First-principles data

1. InGaZnO₄ (amorphous, low density, 4.75 g/cm³), In atom (neighbours O at 2.10, 2.17, 2.19 and 2.20 Å; H at 1.75 Å; nearest metal Ga at 2.95 Å; 1.75 Å from the defect) at interstitial H (charge -1; as H on metal; nearest metals In at 1.7 Å, Ga at 2.8 Å, Ga at 3.5 Å and Zn at 3.7 Å): r2SCAN ΔSCF (remark: not checked against measurements; a learned potential made the glass; usually not the lowest form at this charge; without the cell's charged background, about 0.2 eV higher per unit of positive charge) E_B(In 3d) − ⟨E_B(In 3d, defect-free film)⟩ -0.59 eV